{"compound": "In-Zn-O in the amorphous phase (In:Zn at. ratio 1:3)", "system": "Zn atom (bonded to 4 O; 3.56 Å from the defect) at an O vacancy holding two H (charge 0; as two H on metals; the missing O was bonded to 4 Zn; nearest metals Zn at 1.7 Å, Zn at 2.0 Å, Zn at 2.5 Å, Zn at 3.1 Å and Zn at 3.4 Å)", "method": "DFT (r2SCAN)", "remark": "not checked against measurements; a learned potential made the glass; includes a lasting rearrangement of the glass; with the core hole its sign may differ", "Zn 1s BE shift (initial state only) vs. mean Zn BE of the defect-free film [eV]": 0.62, "initial-state ΔBE(Zn 1s) vs. the same atom without the defect [eV]": 0.13}
{"compound": "Ga-Zn-O in the amorphous phase (Ga:Zn at. ratio 1:5)", "system": "Zn atom (bonded to 4 O; to 5 O without the defect; 1.95 Å from the defect) at an O vacancy (charge 0; the missing O was bonded to 1 Ga and 3 Zn; nearest metals Ga at 1.4 Å, Zn at 1.7 Å, Zn at 2.0 Å, Zn at 2.3 Å and Zn at 3.4 Å)", "method": "DFT (r2SCAN)", "remark": "not checked against measurements; a learned potential made the glass; with the core hole its sign may differ", "Zn 1s BE shift (initial state only) vs. mean Zn BE of the defect-free film [eV]": 0.46, "initial-state ΔBE(Zn 1s) vs. the same atom without the defect [eV]": 0.63}